| crystal | system | functional | largest O-Rh-O angle [degrees] |
|---|---|---|---|
| gaseous RhH(OAc)2⁻ | doublet, anion of: bis(acetato)hydridorhodium | ωB97X-D3(BJ) | 172 |